Simulation summary

Tantalum at the titanium position (Ta(Ti)) in rhombohedral barium titanate (#160) (under the most favourable growth conditions for the dopant, Δμ_Ta = 0 eV and Δμ_Ti = -0.67 eV relative to the elemental phases) was studied in r²SCAN with HSE06 band edges (remark: not checked against measurements), where its E_form at the VBM (q = +1) equals -3.43 eV and its formation energy ΔEf with the Fermi level at the center of the bandgap equals -1.45 eV.
Within hybrid DFT (HSE06), interstitial Ti in cubic Sc2O3 (Ia-3) (with the pure elements as reservoirs) (remark: a lower state may be missing; a hybrid suits this metal reservoir poorly; not checked against measurements) is found to have an E_form at the VBM (q = 0) of 3.98 eV and an E_form at the VBM (q = -1) of 9.44 eV.
Within r²SCAN with HSE06 band edges, a palladium interstitial defect (Pd(i)) in Ga3AlP4 (#215) (chemically ordered alloy, growth conditions giving the lowest formation energy, Δμ(Pd) = -0.74 eV with respect to elemental Pd) (remark: a lower state may be missing; the defect may not keep this charge in a larger cell; an unsure finite-size correction; not checked against measurements) is found to have an E_form at the VBM (q = +3) of 2.78 eV.
Ruthenium at the antimony position (Ru(Sb)) in BiSbTe3 (#10) (ordered alloy, under the most favorable growth conditions for the defect, Δμ_Ru = -0.92 eV and Δμ_Sb = -0.09 eV relative to the elemental phases) was studied in r²SCAN+rVV10 with HSE06 band edges (remark: an unsure finite-size correction; not checked against measurements), where its E_form at the VBM (q = 0) equals 1.74 eV, its E_form at the VBM (q = -1) equals 1.90 eV and its formation energy ΔEf with the Fermi level at the center of the bandgap equals 1.59 eV.
Within r²SCAN with HSE06 band edges, interstitial Ag in Dy2O3 (Ia-3) (in the growth that favours it most, with chemical potentials relative to the elements of 0 eV for Ag) (remark: a lower state may be missing; an unsure finite-size correction; the guest's 4f shell is frozen; not checked against measurements) is found to have an E_form at the VBM (q = +3) of -1.24 eV.
Within hybrid DFT (HSE06), gold at the scandium position (Au(Sc)) in ScAl7N8 (#8) (atomically ordered alloy, each species in equilibrium with its pure elemental phase) (remark: a hybrid suits this metal reservoir poorly; not checked against measurements) is found to have an E_form at the VBM (q = -2) of 13.83 eV.
Within r²SCAN+rVV10 with HSE06 band edges, a silver interstitial defect (Ag(i)) in Bi3SbTe6 (#166) (chemically ordered alloy, growth conditions giving the lowest formation energy, Δμ(Ag) = -0.01 eV with respect to elemental Ag) (remark: a lower state may be missing; not checked against measurements) is found to have an E_form at the VBM (q = +1) of 0.04 eV and a formation energy ΔEf with the Fermi level at the center of the bandgap of 0.38 eV.
A silver interstitial defect (Ag(i)) in rhombohedral yttrium oxyfluoride (under the most favourable growth conditions for the dopant, Δμ_Ag = 0 eV relative to the elemental phase) was studied in r²SCAN with HSE06 band edges (remark: a lower state may be missing; an unsure finite-size correction; not checked against measurements), where its E_form at the VBM (q = +3) equals -0.88 eV.
Rhenium at the aluminum position (Re(Al)) in YAG (YAG) (Wyckoff 16a site with 6 O neighbours, mean distance 1.92 Å, under the most favourable growth conditions, Δμ_Re = 0 eV and Δμ_Al = -4.69 eV relative to the elemental phases) was studied in r²SCAN with HSE06 band edges (remark: an unsure finite-size correction; not checked against measurements), where its E_form at the VBM (q = +4) equals -6.75 eV and its E_form at the VBM (q = +3) equals -6.09 eV.
Iridium at the molybdenum position (Ir(Mo)) in hexagonal molybdenum ditelluride (under the most favourable growth conditions for the dopant, Δμ_Ir = -0.79 eV and Δμ_Mo = -0.69 eV relative to the elemental phases) was studied in r²SCAN+rVV10 with HSE06 band edges (remark: the defect may not keep this charge in a larger cell; not checked against measurements), where its E_form at the VBM (q = -3) equals 5.76 eV.
Tantalum at the aluminum position (Ta(Al)) in Al4Sb3As (#215) (ordered alloy, under the most favorable growth conditions for the defect, Δμ_Ta = -0.44 eV and Δμ_Al = -0.34 eV relative to the elemental phases) was studied in r²SCAN+rVV10 with HSE06 band edges (remark: not checked against measurements), where its E_form at the VBM (q = +2) equals 2.22 eV, its E_form at the VBM (q = +1) equals 2.38 eV, its E_form at the VBM (q = 0) equals 2.94 eV, its E_form at the VBM (q = -1) equals 4.50 eV, its E_form at the VBM (q = -2) equals 6.54 eV and its formation energy ΔEf with the Fermi level at the center of the bandgap equals 2.94 eV.
Vanadium at the indium position in In3AlAs4 (#215) (ordered alloy, under the most favorable growth conditions for the defect, Δμ_V = -1.36 eV and Δμ_In = -0.72 eV relative to the elemental phases) was studied in r²SCAN+rVV10 with HSE06 band edges (remark: the defect may not keep this charge in a larger cell; not checked against measurements), where its E_form at the VBM (q = +2) equals 1.61 eV.